Computed values

| Compound | Case | Theory | Remark | Binding energy of H and F relative to the free atoms (positive = bound), charge 0 in initial and final configurations [eV] | Dissociation energy into a free H atom plus a free F atom, Fermi level at the CBM of amorphous Al₂O₃ [eV] |
|---|---|---|---|---|---|
| an O vacancy with added H and F near the interface of amorphous Al2O3 on amorphous SiO2 | 0.6 Å into the amorphous Al2O3 from interface 1 | HISS | one site in one model; not checked against measurements | 7.87 | 7.87 |